DFT results

We ran rev-vdW-DF2//r²SCAN+rVV10 on WF6 adsorbed on a full inhibitor layer of bis(dimethylamino)dimethylsilane (bound by SiMe2(NMe2)2 + H* → SiC4H12N* + C2H7N; 2.1 per nm²), less one molecule per cell, on amorphous SiO2 with 4.1 OH per 100 Å² of surface (cell footprint 1.45 nm²) (remark: not checked against measurements; one patch of a glass that a learned potential made; the reference layer relaxed to a lower form; the slab has a lower form) and found that its energy of molecular adsorption, with negative values meaning bound is -0.32 eV.

We ran HSE06-D3(BJ)//r²SCAN+rVV10 on tricarbonyl(trimethylenemethane)ruthenium adsorbed on amorphous Si3N4, surface groups: 4.3 NH2/nm² + 4.3 NH/nm² (cell footprint 1.16 nm²) (remark: not checked against measurements; one patch of a glass that a learned potential made; the slab has a lower form) and found that its energy of molecular adsorption, with negative values meaning bound is -0.76 eV.